formula, system, method, remark, ΔV (vacuum above minus vacuum below) [V]
ZrS2 monolayer on a polar single-layer CuGaP2Se6 substrate, "√3×√3 supercell stacked on 1×1 with a 30° rotation, lattice mismatch taken up by the polar layer, whose dipole points towards the ZrS2 on its side with Cu", HSE06-D3(BJ) on r2SCAN+rVV10 geometries, not checked against measurements, 0.272
monolayer HfS2 on a polar monolayer of CuInP2Se6, "√3×√3 on 1×1 cells, rotated by 30°, the polar layer strained to fit, the polar layer's dipole away from HfS2, which lies on its side without the Cu", optB86b-vdW, not checked against measurements, -0.422